Ga2Se2S (space group R3m)
functional: rev-vdW-DF2
remark: without LO-TO splitting
highest zone-center phonon: 308 cm-1

CaSnS3 (space group Pm-3m), pressure: 12 GPa
functional: r²SCAN
bulk modulus: 117 GPa

UCuBi2 (space group P4/nmm)
functional: SevenNet-0 (machine-learned potential)
remark: not the ground state
formation energy: 0.04 eV/atom

LaIr3Ni2 (space group P6/mmm)
functional: GGA-PBEsol
density of states within about 0.2 eV of the Fermi level: 0.866 states/eV per atom
shear modulus (Hill average): 93.23 GPa
Young's modulus (Hill average): 245.3 GPa
elastic constant C11: 338.4 GPa
elastic constant C12: 180.0 GPa
elastic constant C13: 146.4 GPa

Sr4AuCd3 (space group Pmm2)
functional: HSE
calculated band gap: 0.00 eV

IrSn2 (space group Fm-3m), ε_biax = +0.8% in the (001) plane
functional: PET-MAD-S 1.6 (machine-learned potential)
energy relative to the unstrained cell: 1.256 meV/atom
mean in-plane stress, positive in tension: 1.163 GPa

InB3N4 (space group Cm)
functional: rev-vdW-DF2
remark: without LO-TO splitting
highest zone-center phonon: 1360 cm-1

Ir5Co2SiGe3 (space group P3m1)
functional: GGA-PBEsol
formation energy: -0.07 eV/atom